First-principles data

AM05 run on FeSi-type ruthenium monosilicide (P2₁3), tellurium dopant on a ruthenium site (Te_Ru), site fraction 1/16 (remark: doubtful: it includes the strain energy of another functional's geometry) finished: substitution energy = 5.11 eV
HSE06 run on tetragonal Ag₄NaCl₅(100) slab (I4/mmm), slab thickness = 3.9 Å finished: calculated smallest direct gap = 3.473 eV
HSE06 run on triclinic HgIn₁₅P₈As₈ (P1) finished: calculated widest gap near the Fermi level = 0.650 eV, calculated gap between filled and empty levels = 0.000 eV
HSE06 run on Y3Zn4Al7 (P-1) finished: density of states within about 0.4 eV of the Fermi level = 0.300 states/eV per atom
HSE06 run on tetragonal Ag₂SrGeSi (I4mm), arsenic dopant on a silicon site (As_Si), site fraction 1/5 finished: density of states within about 0.4 eV of the Fermi level = 0.250 states/eV per atom
MACE-MPA-0 (machine-learned potential) run on monoclinic Fe₉Ta₂Sc (C2/m), lead dopant on a tantalum site (Pb_Ta), site fraction 1/6 finished: substitution energy = 2.12 eV
r2SCAN run on tetragonal Ga₄Rh(001) slab (P4̄2₁c), slab thickness = 9.7 Å finished: surface energy = 1.09 J/m²
PBEsol run on TiMnCrO6 (P312) (remark: not the ground state) finished: volume = 9.5 Å³ per atom
HSE06 run on La5As4Sb (Immm), neutral Sb vacancy, 50-atom cell, from the pure elements (remark: doubtful: it includes the strain energy of another functional's geometry) finished: defect formation energy = 2.68 eV
HSE06 run on BaCaZnBi2 (Cmc21) finished: volume = 33.5 Å³ per atom
PBEsol run on trigonal BiBaLiI₆ (P312) finished: density = 4.917 g/cm³, mean distance to the nearest neighbour = 3.010 Å, lattice constant a = 7.711 Å, lattice constant c = 7.311 Å, mean distance from I to its 3 nearest neighbours = 3.142 Å
optB88-vdW run on Pd2Au8Ag (C2/m), (100) surface, 14.0 Å film (remark: doubtful) finished: density of states within about 0.2 eV of the Fermi level = 0.338 states/eV per atom
rev-vdW-DF2 run on orthorhombic Ni₉PtMn₂ (Cmmm), neutral platinum-on-nickel antisite defect (Pt_Ni) (site 4 of 4), 24 atoms per supercell finished: density of states within about 0.4 eV of the Fermi level = 1.335 states/eV per atom, spin polarisation near the Fermi level = -12.64 %, net spin moment of the cell = 22.85 μB, largest spin moment on one atom = 3.223 μB
OFR2 run on monoclinic sulfuric anhydride (P2₁/c), vanadium dopant on a sulfur site, site fraction 1/8 finished: net spin moment of the cell = 1 μB, largest spin moment on one atom = 0.634 μB
r2SCAN run on tetragonal AuPt₉V₂ (P4/mmm), neutral gold-on-vanadium antisite defect (Au_V), 24-atom cell, chemical potentials of the pure elements (remark: doubtful: it includes the strain energy of another functional's geometry) finished: defect formation energy = 2.89 eV
r2SCAN run on In3GaP3Sb (Amm2), (010) surface, 8.4 Å film finished: ionization potential = 4.72 eV
HISS run on tetragonal MgBa₅(110) slab (P4/mmm), slab thickness = 6.1 Å (remark: doubtful) finished: density of states within about 0.2 eV of the Fermi level = 1.048 states/eV per atom
r2SCAN run on HgZn5S6 (P3m1) finished: lattice constant a = 3.857 Å, lattice constant c = 19.13 Å
r²SCAN+SOC run on hexagonal tantalum metal (P6₃/mmc) finished: density of states within about 0.4 eV of the Fermi level = 0.732 states/eV per atom
r2SCAN run on hexagonal SnZr₄C₂Sb (P6̄m2) finished: lattice constant a = 3.418 Å, lattice constant c = 14.28 Å, density = 7.234 g/cm³, mean distance to the nearest neighbour = 2.509 Å, shortest distance between two atoms = 2.325 Å
r2SCAN run on triclinic Al₄Pd₃AgMg₂ (P1) finished: density of states within about 0.4 eV of the Fermi level = 0.309 states/eV per atom, energy of mixing from MgAg2Al2 and MgPd2Al2 in the C2/m structure = -8.778 meV/atom
rev-vdW-DF2 run on ScPd2AgGa2 (P-3m1), neutral Pd vacancy, 36-atom cell finished: density of states within about 0.4 eV of the Fermi level = 0.477 states/eV per atom
HSE06 run on tetragonal SnY₂CaN (P4/mmm), neutral tin self-interstitial (Snᵢ), 30 atoms per supercell finished: density of states within about 0.4 eV of the Fermi level = 0.270 states/eV per atom
r2SCAN run on orthorhombic Ir₂Si (Pnma), gallium dopant on a silicon site (Ga_Si), site fraction 1/8 finished: lattice constant a = 5.285 Å, lattice constant b = 3.996 Å, lattice constant c = 7.680 Å, mean distance from the doped site to its 7 nearest neighbours = 2.536 Å, change in volume per atom = 0.519 %